HSE06 hybrid DFT predicts that RbP3O8 (space group P-3) has a calculated smallest direct gap of 7.35 eV and a calculated E_gap with SO coupling of 7.21 eV.

r2SCAN meta-GGA predicts that Ba₄IrSn (space group #15) has an occupation n_5p per Sn atom of 4.2 and a mean energy of the filled tin 5p states measured from the Fermi level of -1.14 eV.

r2SCAN meta-GGA gives Au₄GaSn (space group #12) a mean Bader basin volume V_Bader of Au of 22.1 Å3, a mean Bader basin volume V_Bader of Ga of 12.8 Å3 and a mean Bader basin volume V_Bader of Sn of 18.7 Å3.

r2SCAN+U gives Mn3TeO6 (space group R-3) an avg. spin mag. moment per Mn (own + induced) of 5 μ_B.

r2SCAN meta-GGA gives NbWPt₁₄ (space group #123) a reflectance at a wavelength of 450 nm of 66 %, a reflectance at a wavelength of 550 nm of 68 %, a reflectance at a wavelength of 633 nm of 72 % and a reflectance at a wavelength of 650 nm of 72 %.

r2SCAN meta-GGA gives Pd₈SnSb₂ (space group #8) a shortest Pd–Sb bond length of 2.60 Å and a shortest Pd–Sn bond length of 2.67 Å.

r2SCAN meta-GGA gives the 119Sn Mössbauer parameters of Na₉Sn₄ (space group #194) a site-averaged isomer shift δ_IS (CaSnO₃ or SnO₂ reference) of 2.14 mm/s.

r2SCAN meta-GGA predicts that half-Heusler TiCoSb (space group F-43m) has an electron effective mass m* of 2.00 m₀.

r2SCAN meta-GGA gives Ag2MgZr2F14 (space group C2/m) an E above hull of 3 meV per atom, an E_coh per atom of 4.79 eV atom⁻¹ and a D_calc of 4.20 g/cc.

r2SCAN meta-GGA gives Lu₅In₃ (space group #193) a width of the hyperbolic region of 0.00 eV and an average imaginary part of the interband relative permittivity (800–2500 nm) of 34.

r2SCAN meta-GGA gives La₃Mg₇Ga₄ (space group #12) (remark: metallic, and in good metals electrons carry most of the heat) a bulk-to-shear modulus ratio of 1.51, a longitudinal speed of sound of 4.72 km/s, a S-wave velocity V_S of 2.80 km/s, a Debye sound velocity v_D of 3.10 km/s, a Debye temperature of 321 K and a minimum lattice thermal conductivity κ_min of 0.69 W/(m K).

r2SCAN meta-GGA gives strontium hexahydroxocuprate(II) (Sr₂Cu(OH)₆) (space group #14) an elastic constant C44 of 45.6 GPa, an elastic constant C55 of 33.5 GPa, an elastic constant C66 of 34.2 GPa, an elastic constant C15 of -9.4 GPa, an elastic constant C25 of -5.6 GPa and an elastic constant C35 of -1.4 GPa.

r2SCAN+rVV10 gives KNaBeBr4 (space group P21/m) an energy separation between the two highest valence bands of 0.15 eV.

r2SCAN+rVV10 gives C₁₆H₂₄Br₂N₄O₂S₂ (space group #2) an EFG V_zz (O) of -12.5 ×10²¹ V/m², an EFG asymmetry (O) of 0.90, a modulus of the oxygen nuclear quadrupole coupling e²Qq/h of 7.77 MHz, a position of the highest-frequency peak in the oxygen NQR spectrum of 2.09 MHz, an EFG V_zz (S) of 18.6 ×10²¹ V/m² and an EFG asymmetry (S) of 0.73.

r2SCAN meta-GGA gives Sr₂Pt₇ (space group #166) a distance between nearest platinum atoms of 2.67 Å and a shortest Sr–Pt bond length of 3.14 Å.

r2SCAN meta-GGA gives Ba₃Mg₄Ga₄ (space group #71) an average imaginary part of the interband relative permittivity (800–2500 nm) of 26.